addition WOF₄(g) + N₂H₄(g) → W(NH₂NH)(OH)F₄(g); transition-state theory with Eckart tunneling on ωB97M-V//ωB97X-D3(BJ) (remark: not checked against measurements; may be far slower at low pressure); log10 of the rate constant in cm³ molecule⁻¹ s⁻¹ (100 °C, high-pressure limit) -20.9; log10 of the rate constant in cm³ molecule⁻¹ s⁻¹ (200 °C, high-pressure limit) -19.8; log10 of the rate constant in cm³ molecule⁻¹ s⁻¹ (300 °C, high-pressure limit) -19.0; log10 of the rate constant in cm³ molecule⁻¹ s⁻¹ (400 °C, high-pressure limit) -18.3
the gas-phase ligand exchange MoO2Br2 + AlH3 → MoH(O)2Br + AlH2Br; transition-state theory with Eckart tunneling on PW6B95-D3(BJ)//ωB97X-D3(BJ) (remark: not checked against measurements; in ωB97M-V at 300 °C it's limited by collisions, so only an upper bound; overstated, as the saddle lies below the reactants); log10 of the rate constant in cm³ molecule⁻¹ s⁻¹ (100 °C, high-pressure limit) -9.4; log10 of the rate constant in cm³ molecule⁻¹ s⁻¹ (200 °C, high-pressure limit) -9.3; log10 of the rate constant in cm³ molecule⁻¹ s⁻¹ (300 °C, high-pressure limit) -9.3; log10 of the rate constant in cm³ molecule⁻¹ s⁻¹ (400 °C, high-pressure limit) -9.3
exchange reaction TaF₅(g) + SiH(CH₃)₃(g) → TaHF₄(g) + SiF(CH₃)₃(g); transition-state theory with Eckart tunneling on ωB97M-V//ωB97X-D3(BJ) (remark: not checked against measurements); log10 of the rate constant in cm³ molecule⁻¹ s⁻¹ (100 °C, high-pressure limit) -20.8; log10 of the rate constant in cm³ molecule⁻¹ s⁻¹ (200 °C, high-pressure limit) -19.5; log10 of the rate constant in cm³ molecule⁻¹ s⁻¹ (300 °C, high-pressure limit) -18.6; log10 of the rate constant in cm³ molecule⁻¹ s⁻¹ (400 °C, high-pressure limit) -18.0
gas-phase oxidative addition Mo(CH2CHCH2)Cp(CO) + H2O → MoH(CH2CHCH2)Cp(OH)(CO); transition-state theory with Eckart tunneling on PBE0-D3(BJ)//ωB97X-D3(BJ) (remark: the same calculation in ωB97M-V missed its lab check on rates; part of the path wasn't followed, so the barrier may be higher; may be far slower at low pressure); log10 of the rate constant in cm³ molecule⁻¹ s⁻¹ (100 °C, high-pressure limit) -17.0; log10 of the rate constant in cm³ molecule⁻¹ s⁻¹ (200 °C, high-pressure limit) -16.4; log10 of the rate constant in cm³ molecule⁻¹ s⁻¹ (300 °C, high-pressure limit) -16.0; log10 of the rate constant in cm³ molecule⁻¹ s⁻¹ (400 °C, high-pressure limit) -15.6
addition MoO₂Br₂(g) + H₂(g) → Mo(OH)₂Br₂(g); transition-state theory with Eckart tunneling on PW6B95-D3(BJ)//ωB97X-D3(BJ) (remark: not checked against measurements; needs a change of spin, so may be far slower; may be far slower at low pressure; a path in another spin may be far faster); log10 of the rate constant in cm³ molecule⁻¹ s⁻¹ (100 °C, singlet path, high-pressure limit) -39.6; log10 of the rate constant in cm³ molecule⁻¹ s⁻¹ (200 °C, singlet path, high-pressure limit) -34.9; log10 of the rate constant in cm³ molecule⁻¹ s⁻¹ (300 °C, singlet path, high-pressure limit) -31.2; log10 of the rate constant in cm³ molecule⁻¹ s⁻¹ (400 °C, singlet path, high-pressure limit) -28.5
gas-phase reaction Si(CH3)3(N(CH3)2) + Si(OH)(OSiH3)3 → Si(OH)(CH3)3 + Si(OSiH3)3(N(CH3)2), second reactant: a molecular model of a lone silanol; surface modeled: silica; transition-state theory with Eckart tunneling on PW6B95-D3(BJ)//ωB97X-D3(BJ) (remark: not checked against measurements; part of the path wasn't followed, so the barrier may be higher); log10 of the rate constant in cm³ molecule⁻¹ s⁻¹ (100 °C, high-pressure limit) -29.3; log10 of the rate constant in cm³ molecule⁻¹ s⁻¹ (200 °C, high-pressure limit) -27.2; log10 of the rate constant in cm³ molecule⁻¹ s⁻¹ (300 °C, high-pressure limit) -25.8; log10 of the rate constant in cm³ molecule⁻¹ s⁻¹ (400 °C, high-pressure limit) -24.7
exchange reaction TiF₄(g) + BCl₃(g) → TiClF₃(g) + BCl₂F(g); transition-state theory with Eckart tunneling on PW6B95-D3(BJ)//ωB97X-D3(BJ) (remark: not checked against measurements; part of the path wasn't followed, so the barrier may be higher); log10 of the rate constant in cm³ molecule⁻¹ s⁻¹ (100 °C, high-pressure limit) -16.6; log10 of the rate constant in cm³ molecule⁻¹ s⁻¹ (200 °C, high-pressure limit) -15.9; log10 of the rate constant in cm³ molecule⁻¹ s⁻¹ (300 °C, high-pressure limit) -15.5; log10 of the rate constant in cm³ molecule⁻¹ s⁻¹ (400 °C, high-pressure limit) -15.2
the gas-phase reaction SiCl3(CH2CH2CH3) + Si(O)(OSiH3)3 → SiCl3(CH2CH2CH2) + Si(OH)(OSiH3)3, second reactant: a molecular model of a non-bridging oxygen, which is an Si-O radical; surface modeled: silica; transition-state theory with Eckart tunneling on ωB97M-V//ωB97X-D3(BJ) (remark: not checked against measurements; overstated, as the saddle lies below the reactants); log10 of the rate constant in cm³ molecule⁻¹ s⁻¹ (100 °C, high-pressure limit) -15.3; log10 of the rate constant in cm³ molecule⁻¹ s⁻¹ (200 °C, high-pressure limit) -15.8; log10 of the rate constant in cm³ molecule⁻¹ s⁻¹ (300 °C, high-pressure limit) -16.1; log10 of the rate constant in cm³ molecule⁻¹ s⁻¹ (400 °C, high-pressure limit) -16.2
the gas-phase reaction Si(CH3)3(NHSi(CH3)3) + Si(OH)(OSiH3)3 → Si(CH3)3(OSi(OSiH3)3) + Si(CH3)3(NH2), second reactant: a molecular model of a lone silanol; surface modeled: silica; transition-state theory with Eckart tunneling on PBE0-D3(BJ)//ωB97X-D3(BJ) (remark: not checked against measurements); log10 of the rate constant in cm³ molecule⁻¹ s⁻¹ (100 °C, high-pressure limit) -25.8; log10 of the rate constant in cm³ molecule⁻¹ s⁻¹ (200 °C, high-pressure limit) -24.3; log10 of the rate constant in cm³ molecule⁻¹ s⁻¹ (300 °C, high-pressure limit) -23.3; log10 of the rate constant in cm³ molecule⁻¹ s⁻¹ (400 °C, high-pressure limit) -22.6
gas-phase reaction Hf(CH3O)3Cp + SiH(OSiH3)3 → Hf(Si(OSiH3)3)(CH3O)2Cp + CH3OH, second reactant: a molecular model of a hydride; surface modeled: silica; transition-state theory with Eckart tunneling on r²SCAN-D4//ωB97X-D3(BJ) (remark: not checked against measurements); log10 of the rate constant in cm³ molecule⁻¹ s⁻¹ (100 °C, high-pressure limit) -37.3; log10 of the rate constant in cm³ molecule⁻¹ s⁻¹ (200 °C, high-pressure limit) -32.9; log10 of the rate constant in cm³ molecule⁻¹ s⁻¹ (300 °C, high-pressure limit) -30.1; log10 of the rate constant in cm³ molecule⁻¹ s⁻¹ (400 °C, high-pressure limit) -28.0
the gas-phase protolysis SiH3N(CH3)2 + N2H4 → SiH2(N(CH3)2)(NHNH2) + H2; transition-state theory with Eckart tunneling on PBE0-D3(BJ)//ωB97X-D3(BJ) (remark: the same calculation in ωB97M-V missed its lab check on rates); log10 of the rate constant in cm³ molecule⁻¹ s⁻¹ (100 °C, high-pressure limit) -31.0; log10 of the rate constant in cm³ molecule⁻¹ s⁻¹ (200 °C, high-pressure limit) -27.7; log10 of the rate constant in cm³ molecule⁻¹ s⁻¹ (300 °C, high-pressure limit) -25.5; log10 of the rate constant in cm³ molecule⁻¹ s⁻¹ (400 °C, high-pressure limit) -23.8
gas-phase formation of SiCl₃OCHO and H₂ from SiHCl₃ and HCOOH by protonolysis; transition-state theory with Eckart tunneling on PBE0-D3(BJ)//ωB97X-D3(BJ) (remark: the same calculation in ωB97M-V missed its lab check on rates); log10 of the rate constant in cm³ molecule⁻¹ s⁻¹ (100 °C, high-pressure limit) -26.6; log10 of the rate constant in cm³ molecule⁻¹ s⁻¹ (200 °C, high-pressure limit) -24.1; log10 of the rate constant in cm³ molecule⁻¹ s⁻¹ (300 °C, high-pressure limit) -22.4; log10 of the rate constant in cm³ molecule⁻¹ s⁻¹ (400 °C, high-pressure limit) -21.1
the gas-phase reaction Mo(MeCp)(CO)(NO) + cyclo[NHSiH2NHSiH2] → MoH(cyclo[NSiH2NHSiH2])(MeCp)(CO)(NO), second reactant: a molecular model of a silazane ring of two Si; surface modeled: silicon nitride; transition-state theory with Eckart tunneling on PBE0-D3(BJ)//ωB97X-D3(BJ) (remark: not checked against measurements; a structure keeps a stray imaginary mode; overstated, as the saddle lies below the reactants; the pair may be trapped as a complex); log10 of the rate constant in cm³ molecule⁻¹ s⁻¹ (100 °C, high-pressure limit) -10.9; log10 of the rate constant in cm³ molecule⁻¹ s⁻¹ (200 °C, high-pressure limit) -11.8; log10 of the rate constant in cm³ molecule⁻¹ s⁻¹ (300 °C, high-pressure limit) -12.4; log10 of the rate constant in cm³ molecule⁻¹ s⁻¹ (400 °C, high-pressure limit) -12.7
gas-phase oxidative addition RhCp + NH3 → RhH(NH2)Cp; transition-state theory with Eckart tunneling on PW6B95-D3(BJ)//ωB97X-D3(BJ) (remark: the same calculation in ωB97M-V missed its lab check on rates; needs a change of spin, so may be far slower; may be far slower at low pressure); log10 of the rate constant in cm³ molecule⁻¹ s⁻¹ (100 °C, triplet path, high-pressure limit) -15.5; log10 of the rate constant in cm³ molecule⁻¹ s⁻¹ (200 °C, triplet path, high-pressure limit) -14.9; log10 of the rate constant in cm³ molecule⁻¹ s⁻¹ (300 °C, triplet path, high-pressure limit) -14.4; log10 of the rate constant in cm³ molecule⁻¹ s⁻¹ (400 °C, triplet path, high-pressure limit) -14.1
the gas-phase silylation Ru(EtCp)(dmpd) + SiH4 → Ru(SiH3)(dmpd) + EtCpH, EtCpH: 1-ethylcyclopentadiene, dmpd: 2,4-dimethylpentadienyl; transition-state theory with Eckart tunneling on PW6B95-D3(BJ)//ωB97X-D3(BJ) (remark: not checked against measurements; in ωB97M-V at 300 °C it's limited by the products' separation, so only an upper bound; part of the path wasn't followed, so the barrier may be higher); log10 of the rate constant in cm³ molecule⁻¹ s⁻¹ (100 °C, high-pressure limit) -43.2; log10 of the rate constant in cm³ molecule⁻¹ s⁻¹ (200 °C, high-pressure limit) -35.3; log10 of the rate constant in cm³ molecule⁻¹ s⁻¹ (300 °C, high-pressure limit) -30.1; log10 of the rate constant in cm³ molecule⁻¹ s⁻¹ (400 °C, high-pressure limit) -26.5
the gas-phase oxidative addition Pt(CH3)2(cod) + H2 → PtH2(CH3)2(cod), cod: 1,5-cyclooctadiene; transition-state theory with Eckart tunneling on PBE0-D3(BJ)//ωB97X-D3(BJ) (remark: the same calculation in ωB97M-V missed its lab check on rates; may be far slower at low pressure); log10 of the rate constant in cm³ molecule⁻¹ s⁻¹ (100 °C, high-pressure limit) -26.4; log10 of the rate constant in cm³ molecule⁻¹ s⁻¹ (200 °C, high-pressure limit) -23.5; log10 of the rate constant in cm³ molecule⁻¹ s⁻¹ (300 °C, high-pressure limit) -21.5; log10 of the rate constant in cm³ molecule⁻¹ s⁻¹ (400 °C, high-pressure limit) -20.1
silyl-transfer reaction WCl₅ + SiH₂Cl₂ → W(SiHCl₂)Cl₄ + HCl in the gas phase; transition-state theory with Eckart tunneling on PBE0-D3(BJ)//ωB97X-D3(BJ) (remark: not checked against measurements; strong spin-orbit coupling is left out); log10 of the rate constant in cm³ molecule⁻¹ s⁻¹ (100 °C, high-pressure limit) -29.6; log10 of the rate constant in cm³ molecule⁻¹ s⁻¹ (200 °C, high-pressure limit) -26.4; log10 of the rate constant in cm³ molecule⁻¹ s⁻¹ (300 °C, high-pressure limit) -24.3; log10 of the rate constant in cm³ molecule⁻¹ s⁻¹ (400 °C, high-pressure limit) -22.8
formation of CrOCl₂ and CO₂ from CrO₂Cl₂ and CO by gas-phase O-atom transfer; transition-state theory with Eckart tunneling on PW6B95-D3(BJ)//ωB97X-D3(BJ) (remark: the same calculation in ωB97M-V missed its lab check on rates; spin-contaminated; needs a change of spin, so may be far slower); log10 of the rate constant in cm³ molecule⁻¹ s⁻¹ (100 °C, singlet path, high-pressure limit) -22.9; log10 of the rate constant in cm³ molecule⁻¹ s⁻¹ (200 °C, singlet path, high-pressure limit) -20.7; log10 of the rate constant in cm³ molecule⁻¹ s⁻¹ (300 °C, singlet path, high-pressure limit) -19.2; log10 of the rate constant in cm³ molecule⁻¹ s⁻¹ (400 °C, singlet path, high-pressure limit) -18.2
the gas-phase abstraction MoO2Br2 + H → MoO2Br + HBr; transition-state theory with Eckart tunneling on CCSD(T)//ωB97X-D3(BJ) (remark: not checked against measurements; a far lower saddle may exist; another path may be far faster; its basis overbinds saddles with such heavy atoms, so the barrier is probably too low); log10 of the rate constant in cm³ molecule⁻¹ s⁻¹ (100 °C, high-pressure limit) -14.7; log10 of the rate constant in cm³ molecule⁻¹ s⁻¹ (200 °C, high-pressure limit) -13.9; log10 of the rate constant in cm³ molecule⁻¹ s⁻¹ (300 °C, high-pressure limit) -13.3; log10 of the rate constant in cm³ molecule⁻¹ s⁻¹ (400 °C, high-pressure limit) -12.9
the gas-phase abstraction Ru(C6H6)(chd) + OH → Ru(cyclo[CH2CHCHCHCHCH])(C6H6) + H2O, chd: 1,3-cyclohexadiene; transition-state theory with Eckart tunneling on PW6B95-D3(BJ)//ωB97X-D3(BJ) (remark: not checked against measurements; in ωB97M-V at 300 °C it's limited by collisions, so only an upper bound; part of the path wasn't followed, so the barrier may be higher; overstated, as the saddle lies below the reactants); log10 of the rate constant in cm³ molecule⁻¹ s⁻¹ (100 °C, high-pressure limit) -9.3; log10 of the rate constant in cm³ molecule⁻¹ s⁻¹ (200 °C, high-pressure limit) -9.2; log10 of the rate constant in cm³ molecule⁻¹ s⁻¹ (300 °C, high-pressure limit) -9.2; log10 of the rate constant in cm³ molecule⁻¹ s⁻¹ (400 °C, high-pressure limit) -9.4
gas-phase reaction H2O + SiH(OSiH3)3 → H2 + Si(OH)(OSiH3)3, second reactant: a molecular model of a hydride; surface modeled: silica; transition-state theory with Eckart tunneling on r²SCAN-D4//ωB97X-D3(BJ) (remark: not checked against measurements); log10 of the rate constant in cm³ molecule⁻¹ s⁻¹ (100 °C, high-pressure limit) -30.6; log10 of the rate constant in cm³ molecule⁻¹ s⁻¹ (200 °C, high-pressure limit) -27.1; log10 of the rate constant in cm³ molecule⁻¹ s⁻¹ (300 °C, high-pressure limit) -24.7; log10 of the rate constant in cm³ molecule⁻¹ s⁻¹ (400 °C, high-pressure limit) -23.0
the gas-phase oxidative addition CuCl + H2 → CuH2Cl; transition-state theory with Eckart tunneling on CCSD(T)//ωB97X-D3(BJ) (remark: the same calculation in ωB97M-V missed its lab check on rates; a large T1 diagnostic; needs a change of spin, so may be far slower; may be far slower at low pressure; a path in another spin may be far faster; its basis overbinds saddles with such heavy atoms, so the barrier is probably too low); log10 of the rate constant in cm³ molecule⁻¹ s⁻¹ (100 °C, triplet path, high-pressure limit) -56.1; log10 of the rate constant in cm³ molecule⁻¹ s⁻¹ (200 °C, triplet path, high-pressure limit) -46.4; log10 of the rate constant in cm³ molecule⁻¹ s⁻¹ (300 °C, triplet path, high-pressure limit) -40.0; log10 of the rate constant in cm³ molecule⁻¹ s⁻¹ (400 °C, triplet path, high-pressure limit) -35.5
exchange reaction Rh(CH₂CHCH₂)₃(g) + BCl₃(g) → Rh(CH₂CHCH₂)₂Cl(g) + BCl₂CH₂CHCH₂(g); transition-state theory with Eckart tunneling on r²SCAN-D4//ωB97X-D3(BJ) (remark: not checked against measurements; overstated, as the saddle lies below the reactants); log10 of the rate constant in cm³ molecule⁻¹ s⁻¹ (100 °C, high-pressure limit) -15.6; log10 of the rate constant in cm³ molecule⁻¹ s⁻¹ (200 °C, high-pressure limit) -15.6; log10 of the rate constant in cm³ molecule⁻¹ s⁻¹ (300 °C, high-pressure limit) -15.6; log10 of the rate constant in cm³ molecule⁻¹ s⁻¹ (400 °C, high-pressure limit) -15.6
silyl-transfer reaction Co(CH₂CHCH₂)(CO)₃ + Si₂H₆ → Co(SiH₃)(CO)₃ + SiH₃CH₂CHCH₂ in the gas phase; transition-state theory with Eckart tunneling on ωB97M-V//ωB97X-D3(BJ) (remark: not checked against measurements; part of the path wasn't followed, so the barrier may be higher); log10 of the rate constant in cm³ molecule⁻¹ s⁻¹ (100 °C, high-pressure limit) -26.0; log10 of the rate constant in cm³ molecule⁻¹ s⁻¹ (200 °C, high-pressure limit) -23.6; log10 of the rate constant in cm³ molecule⁻¹ s⁻¹ (300 °C, high-pressure limit) -22.1; log10 of the rate constant in cm³ molecule⁻¹ s⁻¹ (400 °C, high-pressure limit) -20.9
gas-phase reaction Ru(chd)(CO)2 + Si(OOH)(OSiH3)3 → RuH(OOSi(OSiH3)3)(chd)(CO)2, second reactant: a molecular model of a hydroperoxide; surface modeled: silica; chd: 1,3-cyclohexadiene; transition-state theory with Eckart tunneling on ωB97M-V//ωB97X-D3(BJ) (remark: not checked against measurements); log10 of the rate constant in cm³ molecule⁻¹ s⁻¹ (100 °C, high-pressure limit) -23.5; log10 of the rate constant in cm³ molecule⁻¹ s⁻¹ (200 °C, high-pressure limit) -22.3; log10 of the rate constant in cm³ molecule⁻¹ s⁻¹ (300 °C, high-pressure limit) -21.5; log10 of the rate constant in cm³ molecule⁻¹ s⁻¹ (400 °C, high-pressure limit) -20.9
gas-phase reaction Hf(CH3O)3Cp + cyclo[NHSiH2NHSiH2] → Hf(cyclo[NSiH2NHSiH2])(CH3O)2Cp + CH3OH, second reactant: a molecular model of a silazane ring of two Si; surface modeled: silicon nitride; transition-state theory with Eckart tunneling on PW6B95-D3(BJ)//ωB97X-D3(BJ) (remark: not checked against measurements; a structure keeps a stray imaginary mode); log10 of the rate constant in cm³ molecule⁻¹ s⁻¹ (100 °C, high-pressure limit) -22.2; log10 of the rate constant in cm³ molecule⁻¹ s⁻¹ (200 °C, high-pressure limit) -21.0; log10 of the rate constant in cm³ molecule⁻¹ s⁻¹ (300 °C, high-pressure limit) -20.1; log10 of the rate constant in cm³ molecule⁻¹ s⁻¹ (400 °C, high-pressure limit) -19.5
gas-phase formation of Ta(CH₃O)F₄ and HF from TaF₅ and CH₃OH by protonolysis; transition-state theory with Eckart tunneling on PBE0-D3(BJ)//ωB97X-D3(BJ) (remark: the same calculation in ωB97M-V missed its lab check on rates; overstated, as the saddle lies below the reactants); log10 of the rate constant in cm³ molecule⁻¹ s⁻¹ (100 °C, high-pressure limit) -13.2; log10 of the rate constant in cm³ molecule⁻¹ s⁻¹ (200 °C, high-pressure limit) -13.3; log10 of the rate constant in cm³ molecule⁻¹ s⁻¹ (300 °C, high-pressure limit) -13.4; log10 of the rate constant in cm³ molecule⁻¹ s⁻¹ (400 °C, high-pressure limit) -13.4
silyl-transfer reaction TaCl₅ + SiH₄ → Ta(SiH₃)Cl₄ + HCl in the gas phase; transition-state theory with Eckart tunneling on r²SCAN-D4//ωB97X-D3(BJ) (remark: not checked against measurements); log10 of the rate constant in cm³ molecule⁻¹ s⁻¹ (100 °C, high-pressure limit) -32.2; log10 of the rate constant in cm³ molecule⁻¹ s⁻¹ (200 °C, high-pressure limit) -28.0; log10 of the rate constant in cm³ molecule⁻¹ s⁻¹ (300 °C, high-pressure limit) -25.2; log10 of the rate constant in cm³ molecule⁻¹ s⁻¹ (400 °C, high-pressure limit) -23.2
the gas-phase reaction HfCpCl3 + Si(NH2)(OSiH3)3 → Hf(NH2)Cl3 + Si(OSiH3)3(cyclo[CHCHCHCHCH]), second reactant: a molecular model of an amino group on oxide; surface modeled: silicon oxynitride; transition-state theory with Eckart tunneling on PBE0-D3(BJ)//ωB97X-D3(BJ) (remark: not checked against measurements; another of the model's groups binds in the highest saddle, which may lie too low); log10 of the rate constant in cm³ molecule⁻¹ s⁻¹ (100 °C, high-pressure limit) -33.1; log10 of the rate constant in cm³ molecule⁻¹ s⁻¹ (200 °C, high-pressure limit) -30.1; log10 of the rate constant in cm³ molecule⁻¹ s⁻¹ (300 °C, high-pressure limit) -28.0; log10 of the rate constant in cm³ molecule⁻¹ s⁻¹ (400 °C, high-pressure limit) -26.6
gas-phase reaction Hf(CH3)2Cp2 + Si(OH)2(OSiH3)2 → Hf(OSi(OH)(OSiH3)2)(CH3)2Cp + CpH, second reactant: a molecular model of a geminal silanol; surface modeled: silica; transition-state theory with Eckart tunneling on r²SCAN-D4//ωB97X-D3(BJ) (remark: not checked against measurements; part of the path wasn't followed, so the barrier may be higher); log10 of the rate constant in cm³ molecule⁻¹ s⁻¹ (100 °C, high-pressure limit) -22.6; log10 of the rate constant in cm³ molecule⁻¹ s⁻¹ (200 °C, high-pressure limit) -21.6; log10 of the rate constant in cm³ molecule⁻¹ s⁻¹ (300 °C, high-pressure limit) -20.9; log10 of the rate constant in cm³ molecule⁻¹ s⁻¹ (400 °C, high-pressure limit) -20.4
exchange reaction Rh(CH₂CHCH₂)₃(g) + SiH(CH₃)₃(g) → RhH(CH₂CHCH₂)₂(g) + Si(CH₂CHCH₂)(CH₃)₃(g); transition-state theory with Eckart tunneling on ωB97M-V//ωB97X-D3(BJ) (remark: not checked against measurements); log10 of the rate constant in cm³ molecule⁻¹ s⁻¹ (100 °C, high-pressure limit) -33.3; log10 of the rate constant in cm³ molecule⁻¹ s⁻¹ (200 °C, high-pressure limit) -29.6; log10 of the rate constant in cm³ molecule⁻¹ s⁻¹ (300 °C, high-pressure limit) -27.2; log10 of the rate constant in cm³ molecule⁻¹ s⁻¹ (400 °C, high-pressure limit) -25.4
the gas-phase reaction SiCl(CH3)3 + SiH(NH2)3 → SiH(CH3)3 + SiCl(NH2)3, second reactant: a molecular model of a hydride on nitride; surface modeled: silicon nitride; transition-state theory with Eckart tunneling on r²SCAN-D4//ωB97X-D3(BJ) (remark: not checked against measurements); log10 of the rate constant in cm³ molecule⁻¹ s⁻¹ (100 °C, high-pressure limit) -34.5; log10 of the rate constant in cm³ molecule⁻¹ s⁻¹ (200 °C, high-pressure limit) -30.4; log10 of the rate constant in cm³ molecule⁻¹ s⁻¹ (300 °C, high-pressure limit) -27.7; log10 of the rate constant in cm³ molecule⁻¹ s⁻¹ (400 °C, high-pressure limit) -25.9